Calculated properties

* Br4K2Se (I4/mmm, tetragonal): HSE06 theoretical bandgap energy 2.77 eV
* C12H14I6N2 (P-1, triclinic): r²SCAN+rVV10 theoretical bandgap energy 1.30 eV
* O2Pr2S (P-3m1, trigonal): HSE06 (remark: 4f levels left out) theoretical bandgap energy 3.93 eV
* Cr8CuMn3S16 (R3m, rhombohedral): HSE06 theoretical bandgap energy 0.00 eV